Q: What does HSE06 on r²SCAN geometries give for an In atom (with a share of the trapped electrons; neighbours O at 2.05, 2.19, 2.25 and 2.27 Å; nearest metal Zn at 2.93 Å; 1.76 Å from the defect) at an O vacancy (charge 0; the missing O was bonded to 2 In and 1 Zn; nearest metals Zn at 1.7 Å, In at 1.8 Å, In at 2.3 Å, Ga at 3.2 Å and Ga at 3.2 Å) in a-InGaZnO4 model prepared by cooling at 270 K/ps (remark: such values missed their lab check, which had only other elements; a learned potential made the glass)?
A: The ¹¹⁵In quadrupolar coupling constant C_Q is -296 MHz and the asymmetry parameter η of the electric field gradient tensor is 0.67.